Within vdW-DF3-opt1, LiMg5 (No. 189) is found to have an E_form of 0.0 eV per atom.
NbSi4C5 (P3m1) was studied in r2SCAN, where its E_form equals -0.2 eV per atom.
Sn3TeS2Se3 (No. 156) was studied in r2SCAN (remark: doubtful: it includes the strain energy of another functional's geometry), where its E_form equals -0.4 eV per atom.
Within r2SCAN, Ga5B2As4Sb3 (No. 160) is found to have an E_form of -0.1 eV per atom.
Within PBEsol, Ca3Sr3SiS8 (No. 166) is found to have an E_form of -1.8 eV per atom.
ordered Ba3Mg0.5Zn0.5O4 (No. 155) was studied in LDA (remark: doubtful: it includes the strain energy of another functional's geometry), where its E_form equals -2.6 eV per atom.
AlGa2In4AsSb6 (No. 8) was studied in r2SCAN, where its E_form equals -0.3 eV per atom.
Within SCAN+rVV10, GaPt4Ba (No. 216) is found to have an E_form of -0.5 eV per atom.
NbWTi2C4 (No. 99) was studied in HSE06, where its E_form equals -0.7 eV per atom.
Within OFR2, Cd6HfO8 (Fm-3m) is found to have an E_form of -1.6 eV per atom.
Within PBEsol, Ga2Ir (No. 71) is found to have an E_form of -0.4 eV per atom.
MgZn5Te6 (P-31m) was studied in PBEsol, where its E_form equals -0.2 eV per atom.
Ba3SnS4 (Pmm2) was studied in AM05, where its E_form equals -1.8 eV per atom.
Within LDA, Sc2InC (R3m) (remark: doubtful: it includes the strain energy of another functional's geometry) is found to have an E_form of -0.6 eV per atom.
Within r2SCAN, HfVS2Se2 (C2/m) (remark: doubtful: it includes the strain energy of another functional's geometry) is found to have an E_form of -1.3 eV per atom.
Within HSE06, CuLiPd6Pt4 (No. 139) is found to have an E_form of -0.1 eV per atom.
Cr7Ir (I4/mmm) was studied in mBEEF (remark: doubtful), where its E_form equals 0.0 eV per atom.
GeBiTe3 (No. 148) was studied in optB88-vdW, where its E_form equals -0.2 eV per atom.
Within HSE06, BiGaCu2O6 (No. 146) is found to have an E_form of -0.7 eV per atom.
Within r2SCAN, Ba4ZnCuO6 (C2/m) is found to have an E_form of -2.3 eV per atom.
Within PET-MAD-S 1.6 (machine-learned potential), AlTiTa2N2 (No. 129) is found to have an E_form of -0.8 eV per atom.
Within PBEsol, ordered InGa0.5Al0.5Sb0.5As2.5 (No. 8) is found to have an E_form of -0.1 eV per atom.
Within r2SCAN, WVGe2Si2 (No. 12) is found to have an E_form of -0.1 eV per atom.
Within PBEsol, ordered Rb0.5Li0.5GaS2 (No. 82) is found to have an E_form of -1.0 eV per atom.
Co4IrTi (No. 216) was studied in r2SCAN (remark: doubtful), where its E_form equals -0.3 eV per atom.
Pt5Ta (No. 12) was studied in PBEsol, where its E_form equals -0.5 eV per atom.
Within PET-OMat-S (machine-learned potential), AgLi2AsS4 (No. 121) is found to have an E_form of -0.6 eV per atom.
Within LDA, SnHgSTe (No. 12) is found to have an E_form of -0.3 eV per atom.
ordered HgGeP1.5As0.5 (No. 5) was studied in r2SCAN, where its E_form equals 0.0 eV per atom.
Within HSE06, CuCd (No. 123) is found to have an E_form of 0.0 eV per atom.
PtTiS3Te (No. 156) was studied in rVV10, where its E_form equals -0.8 eV per atom.
Within PET-MAD-S 1.6 (machine-learned potential), AgKRbAs (No. 11) is found to have an E_form of -0.5 eV per atom.